Simulation summary

We ran HSEsol on Al2CO (P-4m2, No. 115) (remark: doubtful: it includes the strain energy of another functional's geometry) and found that its energy relative to the R3m ordering is -189.6 meV atom⁻¹.
When GaB3SbAs3 (Ima2) (Cm order with 42% unlike pairs) is calculated with MACE-MPA-0 (machine-learned potential), the energy relative to the R3m ordering is 25.72 meV atom⁻¹.